DFT results

transition-state theory on ωB97M-V//r2SCAN+rVV10 run on methylated amorphous SiO2 with 2.8 Si-CH3/nm² and 1.4 OH/nm² (model of SiOCH), reaction [C2H3O2]* + Ru(EtCp)2 → EtCp* + [C2H3O2]Ru(EtCp) (Ru(EtCp)2 = bis(ethylcyclopentadienyl)ruthenium) at a full inhibitor layer of acetic acid (bound by AcOH + OH* → C2H3O2* + H2O; 0.7 per nm²), 10 Pa gas pressure, 1.45 nm² cell (remark: not checked against measurements; a higher saddle may lie on the way; from a constrained structure, not a true saddle; one patch of a glass that a learned potential made; the slab may have a lower form; with estimated vibrations) finished: log10(net TOF / s⁻¹) at 150 °C, without competing reactions = -31.5, log10(net TOF / s⁻¹) at 250 °C, without competing reactions = -25.7, log10(net TOF / s⁻¹) at 350 °C, without competing reactions = -21.7
transition-state theory on ωB97M-V//r2SCAN+rVV10 run on amorphous Si3N4 with 4.3 NH2 and 4.3 NH per nm², reaction N-H* + HfCp(NMe2)3 → N-Hf(C5H5)(NMe2)2* + HNMe2 (HfCp(NMe2)3 = (cyclopentadienyl)tris(dimethylamido)hafnium) at a full inhibitor layer of CF3COOH (bound by CF3COOH + NH2* → C2O2F3* + NH3; 3.4 per nm²), less one molecule per cell,, 1.16 nm² cell, gas at 10 Pa (remark: not checked against measurements; an unconfirmed saddle; its edge-sharing tetrahedra may be unusually reactive; one patch of a glass that a learned potential made; the slab has a lower form; with estimated vibrations) finished: log10(net TOF / s⁻¹) at 150 °C, without competing reactions = -11.2, log10(net TOF / s⁻¹) at 250 °C, without competing reactions = -10.3, log10(net TOF / s⁻¹) at 350 °C, without competing reactions = -9.7